DFT results

Crystal & Space group & System & Theory & Result \\
\hline
Li2VAlO4 & P2/m & - & PBE & a-axis lattice constant 5.088 Å; unit-cell parameter b 2.844 Å; lattice constant c 5.135 Å \\
W$_{4}$Mo & C2/m & - & PBE & a-axis lattice constant 13.12 Å; unit-cell parameter b 4.496 Å; lattice constant c 2.755 Å; density 17.15 g/cm3; mean NN distance 2.753 Å; conventional-cell β 98.02 deg \\
La$_{3}$Pd$_{3}$As$_{4}$ & I-43d & - & r2SCAN & a-axis lattice constant 9.639 Å \\
In$_{2}$GaAlO$_{6}$ & R3 & substitutional Ge on the Ga site, on 1 of 4 sublattice sites & PBE & a-axis lattice constant 5.283 Å; lattice constant c 13.78 Å; ⟨d$_{NN}$⟩ (dopant site, 6-fold coordination) 1.978 Å; lattice volume change on a per-atom basis 0.618 % \\